DFT results

1. Mg$_2$Ni$_5$O$_4$F$_6$ (R$\bar{3}$m, No. 166): r²SCAN+U (remark: the magnetic order is undecided) net magnetic moment μ 0.12 μ_B/atom
2. Co$_2$AlSi$_2$ (Cmcm, No. 63): DFT-r2SCAN net magnetic moment μ 0.00 μ_B/atom
3. SrCuO2I (Cmcm): DFT-HSE06 net magnetic moment μ 0.00 μ_B/atom
4. Cs$_2$TlF$_5$ (P4/mmm, No. 123): DFT-HSE06 net magnetic moment μ 0.00 μ_B/atom
5. CaFeO$_2$Br (P4/nmm, No. 129): r²SCAN+rVV10 net magnetic moment μ 0.00 μ_B/atom
6. LaNi$_4$Sn$_2$ (I4/mcm, No. 140): r²SCAN+rVV10 net magnetic moment μ 0.00 μ_B/atom
7. Ba$_3$Ir$_2$O$_9$ (R$\bar{3}$m, No. 166): DFT-PBE net magnetic moment μ 0.00 μ_B/atom
8. Ba$_3$CaRu$_2$O$_9$ (P6$_3$/mmc, No. 194): DFT-r2SCAN net magnetic moment μ 0.00 μ_B/atom
9. K$_2$CoO$_3$ (C2/m, No. 12): r²SCAN+U net magnetic moment μ 0.00 μ_B/atom
10. δ-Pd$_2$Al$_3$ (P$\bar{3}$m1, No. 164): DFT-r2SCAN net magnetic moment μ 0.00 μ_B/atom
11. ZrTaN$_2$ (Pnma, No. 62): DFT-r2SCAN net magnetic moment μ 0.00 μ_B/atom
12. MgV2O4 (P21/c): PBE+U net magnetic moment μ 0.00 μ_B/atom
13. Sr$_3$SnS (Pnma, No. 62): DFT-PBE net magnetic moment μ 0.00 μ_B/atom
14. ThCCl (C2/m, No. 12): r²SCAN+rVV10 net magnetic moment μ 0.00 μ_B/atom
15. Ba$_2$PbHfO$_6$ (R$\bar{3}$, No. 148): DFT-HSE06 net magnetic moment μ 0.00 μ_B/atom
16. Be3VN3 (P-6m2): DFT-r2SCAN net magnetic moment μ 0.00 μ_B/atom